Formula  Space group  Theory  Formation energy [eV/atom]
trigonal La₂Pt₃NiIn₂  P3m1, #156  PET-OMat-S (machine-learned potential)  -0.79